With r2SCAN, we obtain for LaNiPdGa in #164 a CIELAB lightness L* of 75, a CIELAB a* of 0.00, a b* of 4 and a C* value in CIELAB color space of 4.

With r2SCAN, we obtain for Mg2Cu3Ge in #194 a CIELAB lightness L* of 84, a CIELAB a* of -4, a b* of 1 and a C* value in CIELAB color space of 5.

With r2SCAN, we obtain for TaFe4Pt in F-43m a CIELAB lightness L* of 81, a CIELAB a* of 0.00, a b* of 1 and a C* value in CIELAB color space of 1.

With r2SCAN, we obtain for CaTi2N3 in #71 a CIELAB lightness L* of 58, a CIELAB a* of 2, a b* of -2 and a C* value in CIELAB color space of 2.

Calculations on Hf2IrAl3 in P63/mmc with r2SCAN yield a CIELAB lightness L* of 76, a CIELAB a* of -1, a b* of 6 and a C* value in CIELAB color space of 6.

Calculations on Pt3Cu3In2 in #47 with r2SCAN yield a CIELAB lightness L* of 81, a CIELAB a* of 0.00, a b* of 6 and a C* value in CIELAB color space of 6.

With r2SCAN, we obtain for Fe2NiIr in #65 a CIELAB lightness L* of 85, a CIELAB a* of -2, a b* of 1 and a C* value in CIELAB color space of 3.

With r2SCAN, we obtain for HfFeSb in #216 a CIELAB lightness L* of 71, a CIELAB a* of 2, a b* of -2 and a C* value in CIELAB color space of 3.

With r2SCAN, we obtain for Na6PtGe2 in R-3m a CIELAB lightness L* of 65, a CIELAB a* of -2, a b* of 1 and a C* value in CIELAB color space of 2.

With r2SCAN, we obtain for Nb2CoAl3 in #194 a CIELAB lightness L* of 78, a CIELAB a* of 0.00, a b* of 2 and a C* value in CIELAB color space of 2.

Calculations on Pt3InO6 in #65 with r2SCAN yield a CIELAB lightness L* of 64, a CIELAB a* of 1, a b* of 2 and a C* value in CIELAB color space of 3.

Calculations on Ti3IrSe6 in #148 with r2SCAN yield a CIELAB lightness L* of 67, a CIELAB a* of 2, a b* of 0.00 and a C* value in CIELAB color space of 2.